DFT results

At the MS-B86bl level, orthorhombic Si2Ge3C (Imm2) (+1% isotropic strain within the (001) plane) shows a calculated band gap of 0.00 eV.
At the r²SCAN+rVV10 level, Pb2ScNbO6 (P4/mmm) (remark: doubtful) shows a mean electron mass of 0.47 m_e.